Simulation summary

According to PBEsol, Sc$_{2}$AgCu$_{2}$ (I4/mmm, #139) has a computed band gap of 0.0 eV.

According to r²SCAN, a sheet of NbPtSe2Te2 has a density of states within about 0.2 eV of the Fermi level of 0.566 states/eV per atom.

At the PBEsol level, VNb2ZrSi4 (Pmmm) (at 12 GPa) shows a density of states within about 0.2 eV of the Fermi level of 0.548 states/eV per atom.

At the PBEsol level, Mg$_{3}$Pd$_{4}$Cd$_{2}$ (P-3m1, #164) shows a formation energy of -0.5 eV/atom.